Computed values

AM05 run on SrCuO6I (P312, No. 149), uniaxial strain ∥ [1-100]: -0.75% finished: largest local magnetic moment (spin contribution) = 0.830 μB, strain-induced change in total energy = -21.65 meV per atom, tension-positive uniaxial stress = -0.637 GPa
PBEsol run on ScTiAu2 (Pmma, No. 51) (remark: doubtful) finished: largest local magnetic moment (spin contribution) = 0.349 μB
r²SCAN run on Fr2MnI2Cl4 (I4/mmm, No. 139), biaxially strained by -1% in the (001) plane finished: largest local magnetic moment (spin contribution) = 3.215 μB, strain-induced change in total energy = 0.162 meV per atom, average in-plane normal stress (+ tensile, − compressive) = -0.124 GPa
HSE06 run on KGdTe2 (R-3m, No. 166), uniaxial strain ∥ [0001]: +0.8% finished: largest local magnetic moment (spin contribution) = 7.069 μB, strain-induced change in total energy = 0.268 meV per atom, tension-positive uniaxial stress = 0.296 GPa